First-principles data

Crystal, Space group, Case, Theory, Remark, Defect formation energy [eV]
ordered Mg₀.₂₅Cd₀.₅Zn₀.₂₅Te, Pmm2, "neutral V_{Zn}, 32-atom cell, from the pure elements", SevenNet-0+D3(BJ) (machine-learned potential), -, 1.3
aluminate sodalite Cd₄Al₆O₁₂Te, -, "neutral Cdᵢ, 46-atom cell, from the pure elements", hybrid DFT (HSE06), doubtful: it includes the strain energy of another functional's geometry, 2.7
Zr₂Ni₂Sn, P4₂/mnm, "neutral V_{Sn}, 40-atom cell, from the pure elements", SevenNet-l3i5 (machine-learned potential), -, 2.3
Nb₂Cu₃Al, P6₃/mmc, "neutral Cu_{Al}, 36-atom cell, from the pure elements", hybrid DFT (HSE06), doubtful: it includes the strain energy of another functional's geometry, 1.4
PbTi2O5, Pmmn, "neutral Pb vacancy, 32-atom cell, from the pure elements", DFT (r2SCAN), -, 4.4
Zr₆SnBi₂, P31m, "neutral V_{Zr} (11-fold site), 27-atom cell, from the pure elements", PET-MAD-S 1.6 (machine-learned potential), -, 2.2
YScPt₄Al₂, P6̄m2, "neutral Al_{Y}, 32-atom cell, from the pure elements", SG4, doubtful: it includes the strain energy of another functional's geometry, 1.8
GaAl₆P₇, R3, "neutral V_{Al} (site 2 of 2), 28-atom cell, from the pure elements", hybrid DFT (HSE06), doubtful: it includes the strain energy of another functional's geometry, 5.7
SnGe11, R3, "neutral Sn vacancy, 48-atom cell, Sn-rich", hybrid DFT (HSE06), doubtful: it includes the strain energy of another functional's geometry, 3.1
CaLaPd₂As₂, P3̄m1, "neutral V_{Ca}, 24-atom cell, from the pure elements", DFT (r2SCAN), -, 4.3
Ga₇As₆Sb, I4̄m2, "neutral V_{As} (site 3 of 3), 28-atom cell, from the pure elements", AM05, doubtful: it includes the strain energy of another functional's geometry, 2.8
HfZr₅C₅, P1̄, "neutral V_{Zr} (site 1 of 3), 33-atom cell, from the pure elements", DFT (r2SCAN), -, 5.4
ordered Cs₀.₂₅Rb₀.₂₅K₀.₅Cl, P2/m, "neutral Rb_{Cs}, 32-atom cell, from the pure elements", DFT (PBEsol), -, 0.0
YScAs₂O₈, I4̄m2, "neutral V_{As} (site 2 of 2), 36-atom cell, from the pure elements", DFT (PBEsol), -, 8.2
In₄Al₂N₃P₃, Cm, "neutral V_{In} (next to 3 N and 1 P), 36-atom cell, from the pure elements", SG4, doubtful: it includes the strain energy of another functional's geometry, 2.7
V2Se3, C2/m, "neutral V vacancy (7-fold site), 30-atom cell, V-rich", rVV10, -, 2.3
3R-LiTiS2, R-3m, "neutral Ti vacancy, 52-atom cell, from the pure elements", DFT (r2SCAN), -, 2.9
Pd₃Sb₂S₂, I2₁3, "neutral Sb_{S}, 28-atom cell, from the pure elements", MS1, -, 0.5
ordered Zr₀.₈Ti₀.₂In, P4/mmm, "neutral V_{Ti}, 40-atom cell, from the pure elements", DFT (r2SCAN), -, 0.9
TiRh₅Zn₂, I4/mmm, "neutral Ti_{Zn}, 32-atom cell, from the pure elements", SOGGA, doubtful: it includes the strain energy of another functional's geometry, -1.2
Ga₆P₂AsSb₃, P1, "neutral As_{Ga} (site 5 of 6), 24-atom cell, from the pure elements", WC, doubtful: it includes the strain energy of another functional's geometry, 1.6
TlNiGaF₆, P312, "neutral V_{F}, 27-atom cell, from the pure elements", DFT (PBEsol), -, 4.5
ordered Sn₀.₃₁₂₅Ge₀.₅₆₂₅Si₀.₁₂₅, Cm, "neutral V_{Ge} (site 7 of 9), 48-atom cell, from the pure elements", DFT (r2SCAN), -, 2.7
InGa₂As₃, P4̄m2, "neutral Gaᵢ, 24-atom cell, from the pure elements", DFT (PBEsol), -, 2.2
FePd₂Ni, P2/m, "neutral Ni_{Pd} (next to 4 Fe, 2 Ni and 6 Pd), 32-atom cell, from the pure elements", SevenNet-l3i5 (machine-learned potential), -, 0.0
Fe₃Pd₅, Cmmm, "neutral V_{Fe} (next to 4 Fe and 8 Pd), 32-atom cell, Pd-rich", r²SCAN+rVV10, -, 1.0
Mg₂Al₂S₂Se₃, -, "neutral Al_{Mg} in a sheet, 36-atom cell, from the pure elements", DFT (PBEsol), -, 1.7
Nb3Mo13, Pm-3m, "neutral Nb vacancy, 32-atom cell, Mo-rich", PET-OMAD-S (machine-learned potential), -, 3.3
ScPd5In2, I4/mmm, "neutral In-on-Sc antisite, 32-atom cell, from the pure elements", DFT (PBEsol), -, 1.5
NaAlSe₂, C2/m, "neutral V_{Al}, 32-atom cell, from the pure elements", PET-OMat-S (machine-learned potential), -, 4.4
Zr₂Cr₃Si, P6₃/mmc, "neutral V_{Zr}, 36-atom cell, from the pure elements", optB86b-vdW, doubtful: it includes the strain energy of another functional's geometry, 3.8
ordered In₀.₅Ga₀.₅P₀.₃₇₅As₀.₆₂₅, Pm, "neutral V_{Ga} (site 3 of 4), 32-atom cell, from the pure elements", DFT (PBEsol), -, 3.4